Simulation summary

Ti2N2ClBr (space group Pmm2)
functional: DFT-HSE06
theoretical bandgap energy: 1.54 eV

orthorhombic perovskite BTO, (001) in-plane biaxial strain of -2.4%, no out-of-plane cell relaxation
functional: GW (G₀W₀@PBE)
remark: doubtful: the step to a band edge, which was taken from another method's bands, may not hold here
theoretical bandgap energy: 3.53 eV
observed: unstrained BaTiO3 (tetragonal, P4mm): band gap = 3.3 eV